First-principles data

Zr3PtC [Pnma] by r²SCAN+rVV10 => shear modulus 85 GPa, Young's modulus 218 GPa
α-Ta2C [P-3m1] by r²SCAN => shear modulus 149 GPa, Young's modulus 377 GPa
tantalum molybdenum carbide Ta2Mo2C3 [C2/m, No. 12] by GGA-PBEsol => shear modulus 151 GPa, Young's modulus 376 GPa
scandium oxide Sc5O2 [C2/c, No. 15] by LDA => shear modulus 61 GPa, Young's modulus 155 GPa
Sn8Cd3Be4MoP16 [I-4, No. 82] by r²SCAN => shear modulus 40 GPa, Young's modulus 102 GPa
calcium magnesium titanium oxide CaMg30TiO32 [P4/mmm, No. 123] by r²SCAN+U => shear modulus 129 GPa, Young's modulus 306 GPa
scandium bismuth telluride Sc2BiTe [P-6m2, No. 187] by r²SCAN+rVV10 => shear modulus 40 GPa, Young's modulus 101 GPa
O3-RhNaO2 by r²SCAN => shear modulus 76 GPa, Young's modulus 192 GPa
lithium hafnium nitride Li2HfN2 [P-3m1, No. 164] by r²SCAN => shear modulus 129 GPa, Young's modulus 299 GPa
zirconium molybdenum oxide ZrMoO4 [I41/amd, No. 141] by r²SCAN+U => shear modulus 141 GPa, Young's modulus 360 GPa
potassium bismuth sulfide (KBiS2) [R-3m, No. 166] by r²SCAN+rVV10 => shear modulus 27 GPa, Young's modulus 67 GPa
MoZn8P8Se7S16 [Cm, No. 8] by r²SCAN+D4 => shear modulus 11 GPa, Young's modulus 29 GPa
Ca2Cu2Zn15 [R-3m] by GGA-PBEsol => shear modulus 42 GPa, Young's modulus 109 GPa
intermetallic HfFeAl [Amm2, No. 38] by r²SCAN => shear modulus 88 GPa, Young's modulus 216 GPa
copper mercury telluride CuHg2Te3 [Imm2, No. 44] by r²SCAN => shear modulus 13 GPa, Young's modulus 35 GPa
intermetallic Ca2RhCu2 [Immm, No. 71] by r²SCAN => shear modulus 28 GPa, Young's modulus 74 GPa